Calculated properties

substitutional gallium (Ga_Si) near the interface in an amorphous SiO2-on-InGaZnO4 stack, both layers amorphous, interface 2, depth 1.0 Å into a-SiO2, 4 oxygen neighbors; TASK (remark: one site in one model; shallow levels aren't counted); equilibrium charge state for EF = E_VBM of a-InGaZnO4 1 e; equilibrium charge state at EF = EC in a-InGaZnO4 -1 e